gaseous ZrH3⁻, triplet, anion of: zirconium trihydride by ωB97X-D3(BJ) (remark: a ground state's spin is unsure) → shortest distance from the central zirconium atom to a ligand hydrogen atom 1.960 angstrom, largest Zr–H separation between centre and ligand 1.977 angstrom, H-Zr-H bond angle (min.) 107 °, widest angle at zirconium between two Zr–H bonds 122 °